PBEsol run on MnNi3Te2Se2 (Cmm2) finished: mean distance from Te to its 4 nearest neighbours = 2.453 Å
r²SCAN run on Cu4Cd2Si2Te3Se5 (Cm) finished: mean distance from Te to its 4 nearest neighbours = 2.601 Å, mean distance from Se to its 4 nearest neighbours = 2.498 Å
r2SCAN+D3(BJ) run on Al4S4TeSe (Cm) finished: mean distance from Te to its 4 nearest neighbours = 2.831 Å
HSE06 run on Cu2HgSiS2TeSe (P1) finished: mean distance from Te to its 4 nearest neighbours = 2.610 Å
r²SCAN run on Cu2Ga2Te3S (C2) finished: mean distance from Te to its 4 nearest neighbours = 2.608 Å, mean distance from S to its 4 nearest neighbours = 2.320 Å
r²SCAN run on Be4Hg2Zn2Te5Se3 (Cm) finished: mean distance from Te to its 4 nearest neighbours = 2.575 Å, mean distance from Se to its 4 nearest neighbours = 2.485 Å
PBEsol run on Cd3ZnTeSe3 (Cm) finished: mean distance from Te to its 4 nearest neighbours = 2.732 Å, mean distance from Se to its 4 nearest neighbours = 2.593 Å
PBEsol run on Au3In3S3Te2Se (Cm) finished: mean distance from Te to its 4 nearest neighbours = 2.659 Å, mean distance from Se to its 4 nearest neighbours = 2.522 Å
r²SCAN run on Hg8Zn4Se6TeS5 (Cm) finished: mean distance from Te to its 4 nearest neighbours = 2.781 Å, mean distance from S to its 4 nearest neighbours = 2.542 Å
HSE06 run on BeZn2TeSe2 (Cm) finished: mean distance from Te to its 4 nearest neighbours = 2.532 Å, mean distance from Se to its 4 nearest neighbours = 2.428 Å
r²SCAN run on MgCr5Te3Se5 (Cm) finished: mean distance from Te to its 4 nearest neighbours = 2.806 Å, mean distance from Se to its 4 nearest neighbours = 2.567 Å
r²SCAN run on CdHg6SeTe4S2 (Cm) finished: mean distance from Te to its 4 nearest neighbours = 2.830 Å, mean distance from S to its 4 nearest neighbours = 2.598 Å
r²SCAN run on Cu2ZnGeTe3Se (Cm) finished: mean distance from Te to its 4 nearest neighbours = 2.601 Å, mean distance from Se to its 4 nearest neighbours = 2.444 Å
PBEsol run on Cd6Zn4Se2TeS7 (Pm) finished: mean distance from Te to its 4 nearest neighbours = 2.676 Å, mean distance from S to its 4 nearest neighbours = 2.454 Å
r²SCAN run on Cu2GeTeSe2 (Cmc2_1) finished: mean distance from Te to its 4 nearest neighbours = 2.612 Å
r²SCAN run on Cd4FeOTe3Se (P1) finished: mean distance from Te to its 4 nearest neighbours = 2.788 Å